crystal & case & method & remark & activation energy for reaction out of the adsorbed state from the Arrhenius equation at 250 °C [eV] & log k (base 10, k in s⁻¹) for the surface reaction from the adsorbed state at 250 °C & log10 of the back-reaction rate constant in s⁻¹ at 250 °C & log10 of forward reaction events per site per second at 250 °C, disregarding the reverse reaction \\
\hline
amorphous SiO2 with 4.1 Si-CH3 per nm² & reaction MoOCl4 → MoOCl4* (with its Mo=O added across a bond of the surface's Si, which opens), 1.45 nm² cell, gas at 10 Pa & transition-state theory on ωB97M-V//r2SCAN+rVV10 & r2SCAN+rVV10 missed its lab check on sticking probabilities; an unconfirmed saddle; may include the release of crowding strain; one patch of a glass that a learned potential made; the slab may have a lower form; with estimated vibrations & 1.58 & -2.5 & 8.5 & -9.8 \\